{"compound": "Ca2Ge3O8", "space_group": "C2/m, No. 12", "method": "r2SCAN", "ΔEf [eV/atom]": -2.4}
{"compound": "(310) In4PbBi3 surface", "space_group": "I4/mcm, No. 140", "method": "r2SCAN+rVV10", "work function φ [eV]": 4.2}
{"compound": "HfAsTe", "space_group": "Immm", "method": "HSE06", "calculated electronic band gap [eV]": 0.0}
{"compound": "Mg5Se4S", "space_group": "I-4m2", "method": "HSEsol", "calculated smallest direct gap [eV]": 3.63, "calculated Eg^SOC [eV]": 3.50, "mass per unit volume [g/cm³]": 3.10, "E_hull (compound itself excluded from the hull) [meV per atom]": 41}
{"compound": "SbSiTe3", "space_group": "R-3, No. 148", "method": "HSE06, on the structure from r2SCAN+rVV10, of the electrons alone, at long wavelengths", "HSE06 refractive index": 3.857, "birefringence Δn calculated with HSE06": 1.055}
{"compound": "TlMoF4", "space_group": "C2/c, No. 15", "method": "r2SCAN+U", "elastic shear modulus [GPa]": 16, "Young's modulus (Y) [GPa]": 41}
{"compound": "Ni2V4O9", "space_group": "Cc, No. 9", "method": "HSE06", "calculated electronic band gap [eV]": 1.9}
{"compound": "CaCoRuO5", "space_group": "P-1, No. 2", "method": "r2SCAN", "mass per unit volume [g/cm³]": 4.84, "E_hull (compound itself excluded from the hull) [meV per atom]": 41, "cohesive energy [eV/atom]": 5.16}